Computed values

Formula & Space group & System & Method & Result \\
\hline
YLuAl2O6 & P4/mmm & - & SevenNet-l3i5 (machine-learned potential) & volume 10.1 Å³/atom \\
LaSH & P$\bar{6}$m2 & - & r2SCAN & elastic Debye temperature 401.3 K \\
GaAl$_3$PSb$_3$ & R3m & - & r2SCAN & volume 27.2 Å³/atom \\
In$_2$B$_3$NSb$_4$ & R3m & - & r2SCAN & density 6.148 g/cm³; mean distance to the nearest neighbour 2.322 Å; lattice constant a 3.316 Å; lattice constant c 64.94 Å; mean distance from the B site to its first shell of neighbours 2.063 Å \\
Ta$_2$Nb$_5$ & C2/m & - & PBEsol & density of states within about 0.2 eV of the Fermi level 1.393 states/eV per atom \\
InGa$_5$Te$_3$Se$_3$ & Cm & - & r²SCAN+D3(BJ) & volume 28.6 Å³/atom \\
Ta$_5$V$_3$ & P4/mmm & - & r2SCAN & density of states within about 0.2 eV of the Fermi level 1.566 states/eV per atom \\
Ca$_2$LaInS$_4$ & P2/m & ε$_{biax}$ = +2.4% in the (001) plane & r2SCAN & lattice constant a 7.303 Å; lattice constant b 4.259 Å; lattice constant c 7.120 Å; density 3.665 g/cm³; mean distance to the nearest neighbour 2.889 Å; shortest distance from In to its first shell of neighbours 3.048 Å \\